First-principles data

Within DD-PBE0 on HSE06 geometries, Ta(Hf) in hafnium zirconium oxide (HfZrO4) [Pc] (polar orthorhombic, layer-by-layer Hf/Zr ordering on (001), defect charge 0, total spin 1/2, defect point group ≈ C1) is found to have a net unpaired spin on all hafnium atoms combined of 0.01 electrons, a net unpaired spin on all oxygen atoms combined of 0.23 electrons, a net unpaired spin on all tantalum atoms combined of 0.68 electrons and a net unpaired spin on all zirconium atoms combined of 0.07 electrons.
A Nb(Hf)-S(O) pair in monoclinic HfO2 [P2_1/c] (q = 0, S = 1/2, 3-fold coordinated O site with a mean Hf–O distance of 2.08 Å, approximate C1 symmetry) was studied in PBEsol on HSE06 geometries, where its net unpaired spin on all hafnium atoms combined equals 0.09 electrons, its net unpaired spin on all niobium atoms combined equals 0.66 electrons, its net unpaired spin on all oxygen atoms combined equals 0.22 electrons and its net unpaired spin on all sulfur atoms combined equals 0.03 electrons.
Within DD-PBE0 on HSE06 geometries, a Hf(Si)-Zr(Si) pair in alpha-quartz SiO2 (charge state +1, total spin 1/2, approximate point group C1) is found to have a net unpaired spin on all hafnium atoms combined of 0.00 electrons, a net unpaired spin on all oxygen atoms combined of 1.02 electrons, a net unpaired spin on all silicon atoms combined of 0.00 electrons and a net unpaired spin on all zirconium atoms combined of -0.02 electrons.